DFT results

## Nd3Au3Bi4 (I-43d, cubic)
r²SCAN+rVV10 results
theoretical density: 11.57 g/cm³
formation energy with respect to competing phases: -68 meV atom⁻¹

## Y15Bi16NiO48 (P1)
r²SCAN results
highest magnetic moment on any atom: 0.92 Bohr magnetons
spontaneous magnetization: 0.01 T

## BaZn2O3 (Immm, orthorhombic)
r²SCAN results
remark: no self-trapped carrier was found
electron self-trapping energy: 0.00 eV

## V2Rh5Si (P4/mmm, tetragonal)
r²SCAN results
theoretical density: 10.06 g/cm³
formation energy with respect to competing phases: 88 meV atom⁻¹
cohesive energy: 5.66 eV per atom
N(EF): 0.71 per eV per atom

## ScPd6Sn (P4/mmm, tetragonal)
r²SCAN results
average volume per atom: 15.8 Å³ per atom

## CuZn2AlTe4 (I-42m, tetragonal)
QSGW results
computed electronic band gap: 2.95 eV

## Ba3InN (C2/m, monoclinic), neutral v(N) defect, at the N-rich extreme
r²SCAN results
E_f: 1.40 eV

## stannite-type CuZn2GaS4
HSE results
computed electronic band gap: 2.69 eV

## ThP (Fm-3m), (100) surface
r²SCAN results
surface energy γ: 0.95 J/m^2

## Ti2CuN (Cmcm, orthorhombic)
r²SCAN results
enthalpy of formation: -1.09 eV per atom

## BaSrV4N8 (P-31m, trigonal)
r²SCAN results
bulk modulus: 95 GPa

## BaO3 (Aea2)
r²SCAN+rVV10 results
net spin moment: 0.00 μB/atom